DFT results

formula  symmetry  system  functional  work function [eV]
Al2CuNiRu (110)  No. 107  8.4 Å slab  TM  4.85